DFT results

PBEsol predicts that orthorhombic Al2Hf3Ge2 [Immm] has a V/N of 17.8 Å³ per atom.
r2SCAN gives tetragonal MoV3N4 [P-4m2] a V/N of 9.3 Å³ per atom.